Calculated properties

GGA-PBE predicts that HfZrO4 (P-4m2) (+1.6% uniaxial strain along [001]) has an energy relative to the unstrained structure of 1.940 meV per atom and an axial stress under uniaxial loading (tensile positive) of 3.697 GPa.